formula & case & theory & remark & result \\
\hline
La,Sc-codoped polar orthorhombic (Pca2_1) HfO$_2$ with La on 3.12% and Sc on 3.12% of the cation sites and compensating vacancies on 1.56% of the O sites & at zero stress, one Hf$_{30}$LaScO$_{63}$ SQS realization, spatially uniform switching, roles of polar and spacer layers exchanged & DFT (PBEsol) & not checked against measurements; another path to the same state is lower & energy barrier for polarization reversal 89.8 meV per formula unit \\
polar orthorhombic (Pca21) Hf$_{0.5}$Zr$_{0.5}$O$_2$ with Ga on 6.25% of the cation sites and compensating vacancies on 1.56% of the O sites & at zero stress, one Hf$_{15}$Zr$_{15}$Ga$_2$O$_{63}$ SQS realization, spatially uniform switching, roles of polar and spacer layers exchanged & HSE06 on r2SCAN+rVV10 geometries & not checked against measurements & energy barrier for polarization reversal 40.4 meV per formula unit \\
polar o-phase of HfO$_2$ (Pca2₁) & (111) film, 0% biaxial strain, lowest-barrier unconstrained switching path found, 32 f.u. & HSE06 on r2SCAN+rVV10 geometries & not checked against measurements & energy barrier for polarization reversal 70.1 meV per formula unit \\
indium-doped wurtzite AlN (16.7% of cation sites) with dopants only in alternate basal planes & stress-free conditions, Al$_{40}$In$_8$N$_{48}$ computational cell, 48 formula units reversing polarization by the lowest-barrier unconstrained path located & HSE06 on r2SCAN+rVV10 geometries & not checked against measurements & energy barrier for polarization reversal 91.5 meV per formula unit \\
Pca2_1 ZrO$_2$:Si with 3.12% Si on the cation sublattice and 3.12% uncompensated O vacancies on the O sublattice & stress-free, single Zr$_{31}$SiO$_{62}$ special quasirandom structure, collective polarization reversal through the nonpolar tetragonal intermediate & HSE06 on r2SCAN+rVV10 geometries & not checked against measurements & energy barrier for polarization reversal 20.8 meV per formula unit \\
polar orthorhombic (Pca21) Hf$_{0.5}$Zr$_{0.5}$O$_2$ with Ga on 6.25% of the cation sites and compensating vacancies on 1.56% of the O sites & ε = 0% (biaxial), (001) film, Hf$_{15}$Zr$_{15}$Ga$_2$O$_{63}$ SQS supercell, uniform P reversal, oxygen moving across the cation planes via a Pbcm structure & HSE06 on r2SCAN+rVV10 geometries & not checked against measurements & energy barrier for polarization reversal 174.1 meV per formula unit \\
wurtzite ZnO & (0001) film at +1% biaxial strain, lowest unconstrained path found for polarization reversal in 48 formula units & HSE06 on r2SCAN+rVV10 geometries & not checked against measurements & energy barrier for polarization reversal 56.9 meV per formula unit \\
polar Pca2₁ Hf$_{0.5}$Zr$_{0.5}$O$_2$ with cation-site fractions of 3.12% Sc and 3.12% Ta & zero stress, single Hf$_{15}$Zr$_{15}$ScTaO$_{64}$ SQS, homogeneous polarization switching via Pbcm, O ions crossing the cation planes & HSE06 on r2SCAN+rVV10 geometries & not checked against measurements & energy barrier for polarization reversal 180.9 meV per formula unit \\
wurtzite AlN doped with 16.7% La on the cation sites & (0001)-oriented film at -1% epitaxial strain, biaxial, one Al$_{40}$La$_8$N$_{48}$ special quasirandom structure, uniform switching through the hexagonal layered (h-BN-type) phase & DFT-LDA & not checked against measurements & energy barrier for polarization reversal 459.2 meV per formula unit; energy of the switched state relative to the initial state, with the dopant sites unchanged 10.8 meV per formula unit; c-axis spontaneous polarization, half the polarization change on switching 127.9 μC cm⁻² \\
wurtzite AlN doped with 50% Sc on the cation sites & stress-free, single Al$_{24}$Sc$_{24}$N$_{48}$ special quasirandom structure, collective polarization reversal through the hexagonal-BN-like intermediate & HSE06 on r2SCAN+rVV10 geometries & not checked against measurements & energy barrier for polarization reversal 16.5 meV per formula unit \\
wurtzite ZnO doped with 8.33% Sr on the cation sites & stress-free, single Zn$_{44}$Sr$_4$O$_{48}$ special quasirandom structure, lowest-barrier path found without constraints for polarization reversal in 48 formula units & r2SCAN meta-GGA & not checked against measurements & energy barrier for polarization reversal 49.3 meV per formula unit \\
polar Pca2₁ HfO$_2$ with cation-site fractions of 3.12% Sc and 3.12% Ta & zero stress, single Hf$_{30}$ScTaO$_{64}$ SQS, homogeneous polarization switching via Pbcm, O ions crossing the cation planes & DFT-LDA & not checked against measurements & energy barrier for polarization reversal 164.5 meV per formula unit; energy of the switched state relative to the initial state, with the dopant sites unchanged -0.1 meV per formula unit; c-axis spontaneous polarization, half the polarization change on switching 67.5 μC cm⁻² \\
polar orthorhombic (Pca21) HfO2 with Sr on 3.12% of the cation sites and compensating vacancies on 1.56% of the O sites & (001) film at -1% biaxial strain, one quasi-random Hf31SrO63 cell, uniform polarization reversal with oxygen crossing the cation planes, through Pbcm & HSE06 on r2SCAN+rVV10 geometries & not checked against measurements & energy barrier for polarization reversal 179.0 meV per formula unit \\
polar orthorhombic (Pca21) ZrO2 with Gd on 12.5% of the cation sites and Ta on 12.5% of the cation sites & stress-free, one quasi-random Zr24Gd4Ta4O64 cell, uniform polarization reversal with oxygen crossing the cation planes, through Pbcm & r2SCAN meta-GGA & not checked against measurements & energy barrier for polarization reversal 128.2 meV per formula unit; energy of the switched state relative to the initial state, with the dopant sites unchanged 0.5 meV per formula unit; c-axis spontaneous polarization, half the polarization change on switching 69.1 μC cm⁻² \\
polar orthorhombic (Pca21) HfO$_2$ with Al on 12.5% of the cation sites and F on 6.25% of the anion sites & zero stress, single Hf$_{28}$Al$_4$O$_{60}$F$_4$ SQS, homogeneous polarization switching via Pbcm, O ions crossing the cation planes & DFT-LDA & not checked against measurements; a more distorted form of the stress-free polar phase is lower & energy barrier for polarization reversal 143.3 meV per formula unit; energy of the switched state relative to the initial state, with the dopant sites unchanged 16.4 meV per formula unit; c-axis spontaneous polarization, half the polarization change on switching 79.5 μC cm⁻² \\
Pca2_1 ZrO$_2$:Ge with 6.25% Ge on the cation sublattice and 3.12% uncompensated O vacancies on the O sublattice & zero stress, single Zr$_{30}$Ge$_2$O$_{62}$ SQS, homogeneous polarization switching via Pbcm, O ions crossing the cation planes & DFT-LDA & not checked against measurements & energy barrier for polarization reversal 119.6 meV per formula unit; energy of the switched state relative to the initial state, with the dopant sites unchanged -2.2 meV per formula unit; c-axis spontaneous polarization, half the polarization change on switching 69.9 μC cm⁻² \\